Computed values

With transition-state theory on HSE06-D3(BJ)//r2SCAN+rVV10 with a CCSD(T) cluster correction, we obtain for the reaction O-NbF4* + H2O → O-NbF3(OH)* + HF (co-reactant's ligand exchange; following O-H* + NbF5 → O-NbF4* + HF; the grafted Nb is bonded to one O and one OH of the surface) on α-cristobalite SiO2(101) with 4.9 single silanols per nm² (1.63 nm² cell) (remark: r2SCAN+rVV10 missed its lab check on barriers; the products lie above the transition state) a log10 of the barrier-crossing rate in s⁻¹ per vacant site from the gas phase at 200 °C and 1 Torr of 1.0, a log10 of the barrier-crossing rate in s⁻¹ per vacant site from the gas phase at 300 °C and 1 Torr of 1.1, a log10 of the barrier-crossing rate in s⁻¹ per vacant site from the gas phase at 400 °C and 1 Torr of 1.2, a base-10 log of the elementary-step rate constant, in s⁻¹, from the adsorbed initial state at 100 °C of 0.8, a base-10 log of the elementary-step rate constant, in s⁻¹, from the adsorbed initial state at 200 °C of 3.2 and a base-10 log of the elementary-step rate constant, in s⁻¹, from the adsorbed initial state at 300 °C of 4.7.
Calculations on the etch step (*Ge)(*GeH)2Ge• + C2F6(g) → (*Ge)(*GeH)2GeF + CF3(CF2)(g) (the dangling bond taking F from C2F6) on Ge(110) with a monolayer of H (one on each outermost Ge atom) (1.36 nm² cell) with transition-state theory on HSE06-D3(BJ)//r2SCAN+rVV10 (remark: this method missed its lab check on barriers; semilocal DFT tends to lower or remove radicals' barriers) yield a log₁₀ of the barrier-crossing rate (s⁻¹ per free site) from the gas phase at 25 °C and 1 Torr of -21.0, a log₁₀ of the barrier-crossing rate (s⁻¹ per free site) from the gas phase at 250 °C and 1 Torr of -11.0, a log₁₀ of the barrier-crossing rate (s⁻¹ per free site) from the gas phase at 600 °C and 1 Torr of -5.4, a log base 10 of the per-second reaction rate constant of the adsorbed species at 25 °C of -12.2 and a log base 10 of the per-second reaction rate constant of the adsorbed species at 250 °C of -1.4.
With transition-state theory on HSE06-D3(BJ)//r2SCAN+rVV10, we obtain for the etch step (*N)SiF3 + Cl(g) → *N• + SiClF3(g) (Cl• breaking the last Si-N back bond, from the Si side; once the site has reacted with 2 HF) on β-Si₃N₄(0001) with F and NH coverages of 6.0 and 6.0 nm⁻², respectively (1.50 nm² cell) (remark: this method missed its lab check on barriers; semilocal DFT tends to lower or remove radicals' barriers; without the halogen atom's spin-orbit coupling) a log10 r (r in s⁻¹ per free site) from the gas phase at 1 Torr, 25 °C of -1.0, a log10 r (r in s⁻¹ per free site) from the gas phase at 1 Torr, 250 °C of 1.0 and a log10 r (r in s⁻¹ per free site) from the gas phase at 1 Torr, 600 °C of 2.1.
With transition-state theory on r2SCAN+rVV10, we obtain for the reaction SiH3CH3(g) → SiH2CH3* + H* (dissociative adsorption) at two top atoms that face each other across a trough (bare Si and bare Si) on otherwise H-terminated Si(110) (1.25 nm² cell) (remark: this method missed its lab check on barriers) a log10 r (r in s⁻¹ per free site), from the gas phase at 1 Torr and 400 °C of 2.7, a log10 r (r in s⁻¹ per free site), from the gas phase at 1 Torr and 600 °C of 2.5, a log10 r (r in s⁻¹ per free site), from the gas phase at 1 Torr and 800 °C of 2.4 and a log10 r (r in s⁻¹ per free site), from the gas phase at 1 Torr and 1000 °C of 2.4.
Calculations on the ligand transfer F* + B(CH3)3 → CH3* + BF(CH3)2, which hands CH3 to a top Zr atom (originally bonded to 6 F) on ZrF₄ (β polymorph), (100) surface (1.54 nm² cell) with transition-state theory on rev-vdW-DF2//r2SCAN+rVV10 (remark: r2SCAN+rVV10 missed its lab check on barriers; a lower path may exist; the products lie above the transition state) yield a log10 r (r in s⁻¹ per free site) from the gas phase at 1 Torr, 150 °C of -5.8, a log10 r (r in s⁻¹ per free site) from the gas phase at 1 Torr, 250 °C of -4.8, a log10 r (r in s⁻¹ per free site) from the gas phase at 1 Torr, 350 °C of -4.1, a log10 of the kinetic constant in s⁻¹ for the adsorbed molecule passing over the barrier at 150 °C of 3.9, a log10 of the kinetic constant in s⁻¹ for the adsorbed molecule passing over the barrier at 250 °C of 5.1 and a log10 of the kinetic constant in s⁻¹ for the adsorbed molecule passing over the barrier at 350 °C of 6.0.
Calculations on the etch step (*C)2(*CH)CH + NF2(g) → (*C)2(*CH)C• + NHF2(g) (NF2• taking H) on diamond(100)-(2×1) with each dimer atom capped by one H (1.01 nm² cell) with transition-state theory on RPBE//r2SCAN+rVV10 (remark: r2SCAN+rVV10 missed its lab check on barriers; semilocal DFT tends to lower or remove radicals' barriers; the products lie above the transition state) yield a log₁₀ of the barrier-crossing rate (s⁻¹ per free site) from the gas phase at 25 °C and 1 Torr of -16.9, a log₁₀ of the barrier-crossing rate (s⁻¹ per free site) from the gas phase at 250 °C and 1 Torr of -8.6 and a log₁₀ of the barrier-crossing rate (s⁻¹ per free site) from the gas phase at 600 °C and 1 Torr of -4.0.
Calculations on the reaction In(CH3)3(g) + H* → In(CH3)2* + CH4(g) (exchange with a surface group; the molecule's C atom bonds to the surface group's H atom, and the rest of the molecule stays on the surface) at a surface N atom on H-covered InN(000-1) (H on three top atoms in four, 1.30 nm² cell) with transition-state theory on HSE06-D3(BJ)//r2SCAN+rVV10 (remark: not checked against measurements) yield a log10 r (r in s⁻¹ per free site), from the gas phase at 1 Torr and 550 °C of 3.4, a log10 r (r in s⁻¹ per free site), from the gas phase at 1 Torr and 700 °C of 3.0, a log10[k(400 °C)/s⁻¹], starting from the adsorbed state of 3.1, a log10[k(550 °C)/s⁻¹], starting from the adsorbed state of 5.1 and a log10[k(700 °C)/s⁻¹], starting from the adsorbed state of 6.5.
With transition-state theory on rev-vdW-DF2//r2SCAN+rVV10, we obtain for the etch step (*C)3SiF + F(g) → (*C)2SiF2 + *C• (F• breaking the Si-C back bond, from the Si side) on 4H-SiC(0001):F (1 ML, one F per top Si atom) (0.98 nm² cell) (remark: r2SCAN+rVV10 missed its lab check on barriers; on the hexagonally stacked one of this polytype's two terraces; semilocal DFT tends to lower or remove radicals' barriers) a log10 r (r in s⁻¹ per free site) from the gas phase at 1 Torr, 25 °C of 3.0, a log10 r (r in s⁻¹ per free site) from the gas phase at 1 Torr, 250 °C of 3.3, a log10 r (r in s⁻¹ per free site) from the gas phase at 1 Torr, 600 °C of 3.6 and a log10 of the kinetic constant in s⁻¹ for the adsorbed molecule passing over the barrier at 25 °C of 8.8.
Calculations on the reaction H2 → H* + H* (dissociative adsorption) on clean (110) surface of InP (1.47 nm² cell) with transition-state theory on r2SCAN+rVV10 (remark: this method missed its lab check on barriers) yield a log10 r (r in s⁻¹ per free site), from the gas phase at 1 Torr and 100 °C of -13.9, a log10 r (r in s⁻¹ per free site), from the gas phase at 1 Torr and 200 °C of -10.1, a log10 r (r in s⁻¹ per free site), from the gas phase at 1 Torr and 300 °C of -7.6 and a log10 r (r in s⁻¹ per free site), from the gas phase at 1 Torr and 400 °C of -5.9.
With transition-state theory on HSE06-D3(BJ)//r2SCAN+rVV10, we obtain for the etch step F2(g) → F (on a further Ge) + F (on a further Si), with the surface's Si-Ge and Ge-F parted, and Ge-F formed (the first reaction of F2 near the Si-Si back bond of (*Si)SiF3; once the site has reacted with 2 F2) on Si₀.₅Ge₀.₅(100)-2×1 capped with one F per dimer atom (near the site: one Si atom starts bonded to Si at 2.34, Si at 2.36, Si at 2.38, Ge at 2.40 Å, 1.22 nm² cell) (remark: r2SCAN+rVV10 missed its lab check on barriers; another bond may react more easily; one random arrangement of the alloy; the saddle may be that of another motion) a log10 r (r in s⁻¹ per free site) from the gas phase at 1 Torr, 25 °C of 1.7, a log10 r (r in s⁻¹ per free site) from the gas phase at 1 Torr, 250 °C of 2.3 and a log10 r (r in s⁻¹ per free site) from the gas phase at 1 Torr, 600 °C of 2.8.
With transition-state theory on rev-vdW-DF2//r2SCAN+rVV10, we obtain for the etch step *GaBr + HBr(g) → *GaBr-Br + H (on 1 Sb), where Br is shared with Ga (HBr splitting its H-Br bond; once the site has reacted with 1 HBr) on adsorbate-free GaSb(110) (1.58 nm² cell) (remark: not checked against measurements; a barrierless path may exist; a higher saddle may lie on the way; the molecule first splits at other atoms; the saddle covers only a later part of the step) a log₁₀ of the barrier-crossing rate (s⁻¹ per free site) from the gas phase at 600 °C and 1 Torr of 4.0, a barrier-crossing rate constant from the first point on the reaction path at 25 °C, expressed as log10(k/s⁻¹) of -0.1, a barrier-crossing rate constant from the first point on the reaction path at 250 °C, expressed as log10(k/s⁻¹) of 5.4 and a barrier-crossing rate constant from the first point on the reaction path at 600 °C, expressed as log10(k/s⁻¹) of 8.3.